Computed values

* cubic gadolinium magnesium oxide (Gd3MgO) [Pm-3m], (100)-oriented surface: r2SCAN meta-GGA surface energy γ 0.96 J/m2
* orthorhombic Ca2BiO2(AsO4) [Cmc2_1]: HSE06 hybrid DFT heat of formation -2.16 eV per atom
* cubic Hf-Pd-Sn compound HfPd6Sn [Fm-3m]: r2SCAN meta-GGA lowest principal value of ρe-ph at 300 K from the r2SCAN functional 23.73 uOhm cm, resistivity anisotropy ρ_max/ρ_min (r2SCAN) 1.00, phonon contribution to the resistivity at 77 K (Ziman formula, r2SCAN meta-GGA) 4.53 uOhm cm, phonon-limited temperature coefficient of resistivity α (300 K) 0.349 % per K, Drude momentum relaxation time at T = 300 K calculated with r²SCAN 28.9 fs, intraband plasma energy at the r2SCAN level 2.67 eV
* AgOF [P-1]: TASK theoretical TASK band gap indirectness (E_dir − Eg) 0.13 eV
* MgCd2Se3 [Imm2]: r2SCAN meta-GGA heat of formation -1.00 eV per atom
* K2CO3 [P63/mmc]: BSE on r²SCAN C K-edge linear dichroism 25.90 Mb, BSE core-exciton binding energy of the first C K-edge peak 5.2 eV
* rhombohedral SrGeO3 [R-3]: r2SCAN meta-GGA magnetic moment 0.00 μB/atom
* hexagonal Au-Cd compound AuCd3 [P6_3cm]: r2SCAN meta-GGA mass per unit volume 10.65 g/cc, signed distance to the hull of all other phases (positive above) -16 meV atom⁻¹, cohesion energy 1.83 eV per atom, N(EF) 0.20 per eV per atom [observed: density = 10.88 g/cm³ (Cu3P type, X-ray density, X-ray diffraction)]
* Sr-åkermanite (Sr2MgSi2O7), temperature: 300, mass of: Sr, mass: 124.9: Boltzmann equation in r²SCAN, with Sr's mass set to 124.9 orientation-averaged phonon thermal conductivity at 300 K from the Boltzmann transport equation using r²SCAN and a modified mass for one element 2.55 W/m·K, maximum directional κL at 300 K from the r2SCAN phonon Boltzmann transport equation with one element's mass modified 2.86 W/m·K, minimum over directions of the lattice thermal conductivity κl at 300 K from r2SCAN Boltzmann transport with mass substitution on one element 1.93 W/m·K, κ_lat anisotropy ratio (max/min) at 300 K from the r2SCAN phonon BTE with mass substitution on a single element 1.48, direction-averaged κL at 300 K without isotope scattering (r2SCAN phonon BTE, modified atomic mass for one element) 2.57 W/m·K, mean fractional linewidth ⟨Γ/ω⟩ at T = 300 K from the phonon BTE (r2SCAN, one element assigned a different mass) 3.08 %
* tetragonal ZrOTe [P4/nmm]: HSE06 hybrid DFT theoretical lowest direct bandgap 1.60 eV, mass per unit volume 6.19 g/cc, signed distance to the hull of all other phases (positive above) 34 meV atom⁻¹
* rhombohedral ThH2I2 [R-3m]: r²SCAN+D4 atomic volume 24.4 A^3/atom
* pyrochlore Lu2V2O7, (110)-oriented surface: r2SCAN meta-GGA surface energy γ 1.14 J/m2
* AgInTe2 [I-42d], temperature: 300: HSE06 hybrid DFT highest principal lattice thermal conductivity at 300 K from the Peierls–Boltzmann equation with the HSE06 hybrid functional 2.39 W/m·K, mean phonon thermal conductivity κph at 300 K for isotopically pure material (Boltzmann transport, HSE06) 2.37 W/m·K, four-phonon scattering fraction for heat-carrying phonons at 300 K (BTE, HSE06) 24.9 %, MFP below which phonons contribute 50% of κ_lat at 300 K (HSE06, BTE) 181.9 nm, κph(300 K) along a from HSE06 Boltzmann transport calculations 2.35 W/m·K, lattice contribution to the thermal conductivity along b at 300 K (Boltzmann transport, HSE06 hybrid functional) 2.35 W/m·K [observed: thermal conductivity = 1.55 W/(m K) (chalcopyrite)]
* monoclinic manganese vanadium oxide (Mn5VO8) [C2/m]: r²SCAN+U atomic volume 11.6 A^3/atom
* PdAg2S [Cmcm]: GGA-PBEsol shear elastic modulus 20 GPa, Young's modulus E 57 GPa
* tetragonal lanthanum telluride (La2Te) [I4/mmm]: r2SCAN meta-GGA shear elastic modulus 27 GPa, Young's modulus E 70 GPa
* orthorhombic manganese iron germanide (Mn4FeGe) [Cmmm]: r2SCAN meta-GGA shear elastic modulus 59 GPa, Young's modulus E 148 GPa
* cubic sodium oxide (Na2O) [Fm-3m]: r2SCAN meta-GGA magnetic moment 0.00 μB/atom
* tetragonal barium sulfide (Ba2S3) [I4_1md]: Boltzmann equation in r²SCAN wave-like tunneling fraction of the lattice thermal conductivity at 300 K from the Boltzmann transport equation with r2SCAN 29.36 %, r2SCAN Boltzmann-transport lattice thermal conductivity anisotropy (highest/lowest direction) at 300 K 1.63, lowest directional κL at 300 K (r2SCAN, phonon BTE) 0.45 W/m·K, mean phonon Γ/ω at 300 K (r2SCAN BTE) 7.41 %, Tr(κL)/3 at 300 K from DFT (r2SCAN) and the Boltzmann transport equation 0.64 W/m·K, isotropically averaged lattice contribution to the thermal conductivity for a crystallite size of 20 nm at 300 K (DFT, r2SCAN) 0.485 W/m·K
* Na4Cu3FeO8 [R-3m]: r²SCAN+U largest local moment 4.01 Bohr magnetons, μ0M 0.00 T, min(E_non-FM) − EFM -2 meV per magnetic atom
* Fe2Co3 [I4/mmm]: r2SCAN meta-GGA magnetic moment 2.27 μB/atom
* BaSi2-type SrGe2: HSE06 with spin-orbit coupling where it matters, over all directions electron effective mass m* 0.40 mₑ
* CuCdGaS3 [Cm]: AMSET without the carriers' screening of phonons (r²SCAN's bands fitted to HSE06's, with spin-orbit coupling) polar optical phonon (POP) fraction of intrinsic electron scattering at 900 K 94 %, n-type power factor anisotropy at 900 K (AMSET, best-axis peak over worst-axis value at the same doping) 1.6, AMSET-calculated best-axis power factor (PF) at 900 K, maximized over electron concentration 7.2 μW/(cm K²), electrical conductivity at an electron concentration of 10¹⁹ cm⁻³ and 900 K (AMSET) 91 S/cm, μn from AMSET at 900 K and 10¹⁹ electrons/cm³ 57 cm² V⁻¹ s⁻¹
* FeSi-type RuGe, (100)-oriented surface: r²SCAN+rVV10 surface energy γ 2.09 J/m2
* Hf2PbC MAX phase: r²SCAN+rVV10, from the Fermi surface average unscreened plasma frequency 5.36 eV
* tetragonal Sc-Os-Pt compound Sc4OsPt3 [P4/mmm]: r2SCAN meta-GGA shear elastic modulus 45 GPa, Young's modulus E 123 GPa
* monoclinic zinc indium telluride (Zn5In2Te8) [C2], (10-1)-oriented surface: r²SCAN+rVV10 surface energy γ 0.48 J/m2
* tetragonal Hf-Zn compound Hf2Zn3 [I4/mmm]: r2SCAN meta-GGA electrical resistivity at 300 K 24.7 uOhm cm
* monoclinic calcium cobalt silicide (CaCoSi2) [P2_1/m]: anisotropic Eliashberg theory in r²SCAN Tc (anisotropic Eliashberg, r2SCAN) 0.0 K
* cubic PtAsP [P2_13]: r²SCAN+rVV10 shear elastic modulus 117 GPa, Young's modulus E 287 GPa
* monoclinic Mo-Cr compound Mo5Cr11 [Pm], (10-2)-oriented surface, spin polarisation off: DFT-LDA surface energy γ 3.53 J/m2
* monoclinic Ge3SbTe6 [P2_1/m], (001)-oriented surface: r²SCAN+rVV10 (remark: perhaps lowered by a distortion) surface energy γ 0.29 J/m2